DFT results

amorphous In-Zn-O with In:Zn = 5:1, In atom (with a share of the trapped electrons; neighbours O at 2.19, 2.24, 2.40 and 2.50 Å; nearest metal Zn at 2.62 Å; 1.8 Å from the defect) at an O vacancy with one H 2.8 Å away (charge -1; as H on metal; the missing O was bonded to 2 In and 1 Zn; the metals nearest to the vacant site are In at 1.8 Å, Zn at 1.9 Å, In at 2.5 Å, Zn at 2.7 Å and In at 3.6 Å) by r2SCAN ΔSCF (remark: not checked against measurements; a learned potential made the glass; it may ionize in a larger cell; metals trap two of the electrons, and in HSE06 such forms are almost never as stable as charge +1; without the cell's charged background, about 0.2 eV higher per unit of positive charge) → EB(In 3d) − ⟨EB(In 3d, defect-free film)⟩ -0.57 eV
amorphous Al2O3 on amorphous In3GaZn2O8, In atom (bonded to 4 O at 1.98 to 2.20 Å; 3.3 Å from the defect's centre; 6.7 Å into the amorphous In3GaZn2O8 from the other interface) at an O vacancy (charge 0; 6.8 Å into the amorphous In3GaZn2O8 from the interface) in a stack by HSE06 ΔSCF (remark: atoms' shifts narrowly missed their lab check; one small model of the interface; includes a wider rearrangement of the stack; atoms move off their sites) → In 3d binding energy shift relative to the average inside the defect-free amorphous In3GaZn2O8 0.12 eV